Task: estimate the r²SCAN+rVV10, for its lowest face result for Cs3Ta18W12Sn2Sb4 [C2/m].
Answer: surface energy γ 0.13 J/m² and work function 2.01 eV

Q: What does r²SCAN+rVV10, for its lowest face give for Nb9Cs3Sb7 [Amm2]?
A: The surface energy γ is 0.11 J/m² and the work function is 2.03 eV.

Task: estimate the r²SCAN, for its lowest face result for Ho2PrLaSb2Se2 [I4/mmm].
Answer: surface energy γ 0.52 J/m² and work function 2.98 eV

Q: What does r²SCAN+rVV10, for its lowest face give for SnRbGeSiP3 [C2/m]?
A: The surface energy γ is 0.24 J/m² and the surface ionization energy is 4.08 eV.

Q: What does r²SCAN, for its lowest face give for Pb2Pt3Pd3Si [P-62m]?
A: The surface energy γ is 0.96 J/m² and the work function is 4.44 eV.

Task: estimate the r²SCAN, for its lowest face result for PaCsO3 [Pm-3m].
Answer: surface energy γ 0.69 J/m² and surface ionization energy 4.15 eV

Task: estimate the r²SCAN, for its lowest face result for PbZrHf2B5 [P-6m2].
Answer: surface energy γ 0.24 J/m² and work function 4.55 eV

Q: What does r²SCAN+rVV10, for its lowest face give for Hf3KN4 [R-3m]?
A: The surface energy γ is 0.84 J/m².

Q: What does PBEsol, for its lowest face give for Sn2Hf3B4 [P-6m2]?
A: The surface energy γ is 0.76 J/m² and the work function is 4.77 eV.

Q: What does r²SCAN, for its lowest face give for ReNbBaO7 [R-3]?
A: The surface energy γ is 0.17 J/m² and the surface ionization energy is 9.56 eV.

Q: What does r²SCAN+rVV10, for its lowest face give for BiCu2SbS4 [Pmn21]?
A: The surface energy γ is 0.42 J/m².

Q: What does r²SCAN, for its lowest face give for CaN7 [C2/m]?
A: The surface energy γ is 0.10 J/m² and the work function is 2.82 eV.

Task: estimate the r²SCAN, for its lowest face result for Ti2Zr4La2N9 [C2/m].
Answer: surface energy γ 0.99 J/m² and work function 2.53 eV

Task: estimate the r²SCAN+rVV10, for its lowest face result for KTi6Nb3Pb3Sn2 [C2/m].
Answer: surface energy γ 0.22 J/m² and work function 2.43 eV

Q: What does r²SCAN, for its lowest face give for Zr2B2Cl [P6_3/mmc]?
A: The surface energy γ is 0.09 J/m² and the work function is 4.15 eV.

Q: What does r²SCAN+rVV10, for its lowest face give for Ga3Pt4Cs [P4/mmm]?
A: The surface energy γ is 0.49 J/m² and the work function is 1.51 eV.